Task: estimate the HSE06 hybrid DFT result for a missing In atom in orthorhombic ScInTe3 (space group No. 36) (remark: further charges may be stable).
Answer: (+1/-1) level relative to the valence band maximum 0.31 eV, (+1/-1) level's depth below the conduction band minimum 0.85 eV, (-1/-3) level relative to the valence band maximum 0.79 eV and (-1/-3) level's depth below the conduction band minimum 0.37 eV

Q: What does r2SCAN meta-GGA give for a neutral Fe vacancy in BaFe2As2 (space group I4/mmm) (Fe-rich)?
A: The E_form is 0.76 eV.